r²SCAN predicts that Ga₄BaSb₂O₁₂ in No. 87 has a K0 of 151 GPa.
r²SCAN predicts that ZnCu₂Zr₃ in No. 227 has a K0 of 118 GPa.
r²SCAN gives Zr2NiAl8 in P4/mmm a K0 of 115 GPa.
r²SCAN gives InPd₂Ge in No. 11 a K0 of 116 GPa.
r²SCAN predicts that Sc3Hf3FeTe2 in Amm2 has a K0 of 92 GPa.
r²SCAN gives Ca6NiN5 in P63/mcm a K0 of 85 GPa.
r²SCAN predicts that La2Rh2AsPO2 in P4mm has a K0 of 100 GPa.
r²SCAN predicts that Pt₆PdMo in No. 123 has a K0 of 265 GPa.
r²SCAN gives PtFe₂Ge in No. 123 a K0 of 170 GPa.
r2SCAN+rVV10 predicts that Ga₂Mg₂Se₂S₃ in No. 164 has a K0 of 43 GPa.
r²SCAN gives CoCu₂Sr₂O₂Se₂ in No. 139 a K0 of 84 GPa.
r²SCAN gives half-Heusler SnPtZr a K0 of 146 GPa.
r²SCAN gives Al₄Zn₂Ti₃ in No. 12 a K0 of 119 GPa.
r²SCAN gives Al₃GaPd₄Ca₂ in No. 115 a K0 of 94 GPa.
r²SCAN predicts that Al₃PtRu₂ in No. 123 has a K0 of 217 GPa.
r²SCAN predicts that CoHfP in No. 62 has a K0 of 220 GPa.